Calculated properties

reactant complex of the gas-phase protolysis Pt(MeCp)(CH3)2Cl + HCl → Pt(MeCp)(CH3)Cl2 + CH4, spin multiplicity 1
functional: PW6B95-D3(BJ)//ωB97X-D3(BJ)
remark: not checked against measurements; a run didn't converge
H_rel (298 K, separated reactants as zero): -34.2 kJ mol⁻¹

bulk AlP (F-43m) in which Sn substitutes for 6.25% of the Al (N_Sn = 1.5×10²¹ cm⁻³), neutral dopants on a regular lattice, r2SCAN cell of the dopant-free crystal, SOC off
functional: TASK on r2SCAN geometries
remark: not checked against measurements
number of conduction electrons per impurity atom: 1

amorphous In-Zn mixed oxide with a molar In-to-Zn ratio of 1:2, O atom (bonded to 1 In and 3 Zn; 2.88 Å from the defect) at an O vacancy holding one H (charge -1; as H on metal; the missing O was bonded to 2 In and 2 Zn; nearest metals Zn at 1.9 Å, In at 1.9 Å, Zn at 2.4 Å, In at 2.6 Å and Zn at 3.0 Å)
functional: HSE06 on r2SCAN geometries
remark: such values missed their lab check; a learned potential made the glass; it may ionize in a larger cell; metals trap two of the electrons, and in HSE06 such forms are almost never as stable as charge +1; the sign means little, as η is near 1
electric quadrupole coupling constant C_Q of the O-17 nucleus: 3.65 MHz

the transition state of the gas-phase protolysis PtF6 + HN(CH3)2 → Pt(N(CH3)2)F5 + HF, singlet path
functional: ωB97X-D3(BJ)
remark: spin-contaminated
magnitude of the imaginary vibrational frequency: 244 cm^-1
Hirshfeld fragment charge (first reactant): -0.38 e
absolute value of the total spin population summed over the first reactant's atoms: 0.94

Si2N2O (space group Cmc21, no. 36), P_Si–C_N complex, lowest-energy configuration for each charge state
functional: DFT-r2SCAN
remark: the pair may not be bound; not checked against measurements
algebraically smallest eigenvalue of P_ij, the elastic dipole tensor, in the -2 charge state with E_F at the valence-band edge (positive if the crystal expands): 6.4 eV
intermediate principal value of the elastic dipole tensor (positive = expansive) for charge state -2, Fermi level at the VBM: 12.5 eV
maximum eigenvalue of the elastic dipole tensor P_ij for q = -2 and E_F = E_VBM (positive = expansive): 21.5 eV

h-BN (space group P63/mmc), C on N's site, net spin 0 μB at charge +1 and 1 μB at charge 0
functional: DFT-r2SCAN
remark: one charge would lose its carrier to a band; this method missed its lab check
E(+/0) - E_VBM: -0.17 eV
E_CBM - E(+/0): 4.96 eV

hydroxylated monoclinic ZrO2(-111), with 4.5 bridging OH per nm², ordered monolayer of the aminosilane C14H16F17NSi (O-H* + R-SiMe2(NMe2) → O-SiMe2R* + HNMe2, R = 1H,1H,2H,2H-perfluorodecyl), 2.25 molecules per nm², 1 per cell
functional: optB88-vdW on rev-vdW-DF2 geometries
remark: not checked against measurements
SAM formation energy per molecule vs the unfunctionalized surface and gas-phase precursor (negative if exothermic): -2.00 eV

polar orthorhombic HfO2 (space group Pca21, no. 29), F_O–F_O complex, charge +1, spin 1/2, on the O site with 3 Hf at a mean 2.10 Å and the O site with 3 Hf at a mean 2.10 Å, about C1 symmetry, nucleus: Hf with 7 O at 2.07 to 2.25 Å, 3.18 Å from the atom with the most spin
functional: DFT-HSE06
remark: hardly checked against measurements for such a metal; this charge is never the stable one; the electron may be partly the host's own; the orbital term is left out, and may be large; the isotropic part lacks core polarization
Hf-177 isotropic HFCC: -8.53 MHz
dipolar ¹⁷⁷Hf hyperfine coupling constant T (A∥ = a_iso + 2T): 7.97 MHz